| Compound | Space group | Case | Theory | Remark | Result |
|---|---|---|---|---|---|
| Al2Ga2GeSb2Te(011) surface | P21212 | - | r2SCAN+rVV10 | - | ionization energy 5.2 eV |
| BiAl7Ga7As13 | R3 | - | r2SCANh | - | calculated band gap with spin-orbit coupling 1.48 eV; density 4.75 g/cm³; energy above competing phases 21 meV/atom |
| P2O5 (diphosphorus pentoxide) | C2/c | (110) surface plane | r²SCAN | - | surface energy 0.6 J/m2 |
| CaAl2Te4 | I422 | - | r²SCAN | - | bulk modulus 29 GPa |
| Zr4Sc5N10 | C2/m | - | r2SCAN+rVV10 | - | bulk modulus 220 GPa |
| Au3CaNa2As3 | R-3c | - | r²SCAN | - | density 7.35 g/cm³; energy above competing phases 48 meV/atom; cohesive energy 3.14 eV/atom; states at Fermi level 0.52 per eV per atom |
| CuCo3Si4 | R3 | - | r²SCAN | - | density 6.71 g/cm³; energy above competing phases 120 meV/atom; cohesive energy 4.87 eV/atom; states at Fermi level 0.40 per eV per atom |
| BaLiN(001) surface | P42/mmc | - | r²SCAN | - | work function 2.5 eV |
| Sr2NdSbO6 | P21/c | (001) surface | r²SCAN | 4f levels left out | semilocal electron affinity 0.58 eV; semilocal ionisation energy 5.10 eV |
| Zr25O30SeS19(010) surface | C2 | - | r²SCAN | - | surface energy 0.4 J/m2 |
| monoclinic double perovskite strontium yttrium niobate | - | - | r²SCAN | - | density 5.34 g/cm³; energy above competing phases -34 meV/atom; cohesive energy 6.51 eV/atom |
| MoNi3 | Pmmn | - | r²SCAN | - | energy of formation -0.1 eV/atom |